First-principles data

monoclinic Bi2InSbTe6 in #8, atomically thin sheet, 1L; PBE+D3(BJ) (remark: doubtful); electron affinity 4.51 eV
rhombohedral PbGeSTe in #160, indium replacing lead, substitution level 1/7; DFT (PBEsol) (remark: doubtful); substitution energy 0.42 eV
Li2AgAlN2 in Pmn21; DFT (LDA) (remark: doubtful: it includes the strain energy of another functional's geometry); formation energy -0.73 eV/atom
monoclinic NbVO5 in #8, (010) face, film thickness 9.3 Å; DFT (r2SCAN); mean distance to the nearest neighbour 1.742 Å; distance between the film's outermost nuclei 8.460 Å; shortest distance between two atoms 1.598 Å
trigonal YAl2Ge2 in #164, (11-20) face, film thickness 8.5 Å; DFT (PBEsol); density of states within about 0.2 eV of the Fermi level 0.588 states/eV per atom
monoclinic Os4Cd3Si3 in #12, (100) face, film thickness 7.0 Å; DFT (r2SCAN); density of states within about 0.2 eV of the Fermi level 0.750 states/eV per atom
GeSiO4 in P-421m, (100) surface, 6.5 Å film; DFT (LDA); electron affinity 5.81 eV
orthorhombic NaCoF4 in #65, (010) face, film thickness 7.1 Å; PBEsol+U; electron affinity 6.43 eV